Calculated properties

DFT-r2SCAN predicts that a (221)-oriented Ni5Pt3 surface [Cmmm, no. 65] (top layer Ni5Pt3, then Ni5Pt3) has a tensile surface stress τ averaged over in-plane directions of 2.3 N/m. r2SCAN+rVV10 gives a (101)-oriented C3H4KN3OS3 surface [P-1, no. 2] (top layer NS3, then C3H3N) a tensile surface stress τ averaged over in-plane directions of 0.0 N/m. DFT-r2SCAN gives a (001)-oriented B4Fe2V surface [Immm, no. 71] (top layer Fe, then B) a tensile surface stress τ averaged over in-plane directions of 2.3 N/m. DFT-r2SCAN predicts that a (110)-oriented In5La3 surface [Cmcm, no. 63] (top layer In, then In and 2 La) has a tensile surface stress τ averaged over in-plane directions of 0.3 N/m.